DFT results

| compound | system | functional | remark | result |
|---|---|---|---|---|
| bilayer of WSSe (S-W-Se from the bottom) with its upper layer shifted 7/12 of the cell's long diagonal from AbA AcA stacking | sites lettered from the bottom, anions in capitals, AbA BaB is at 1/3 | r2SCAN+rVV10 | not checked against measurements | energy difference ΔE with respect to the AbA BaB stacking order 23.28 meV per unit cell; spacing of the atomic planes bounding the van der Waals gap 3.326 angstrom; electrostatic potential difference (vacuum above minus vacuum below) 1360.4 mV |
| a bilayer of H-WSTe (Te-W-S from the bottom) on MoSe2 in AbA AcA stacking | sites lettered from the bottom, anions in capitals, strained to a common lattice | HSE06-D3(BJ) on r2SCAN+rVV10 geometries | not checked against measurements; sensitive to the layer spacing, which this method didn't relax | energy difference ΔE with respect to the AbA BaB stacking order 155.34 meV per unit cell |
| bilayer of WSSe (Se-W-S from the bottom) on MoSe2 in AbA AcA stacking | stacking notation starts at the bottom, capitals mark anions, common in-plane lattice imposed on the layers | r2SCAN+rVV10 | not checked against measurements | energy difference ΔE with respect to the AbA BaB stacking order 70.28 meV per unit cell; spacing of the atomic planes bounding the van der Waals gap 3.849 angstrom; electrostatic potential difference (vacuum above minus vacuum below) -685.7 mV |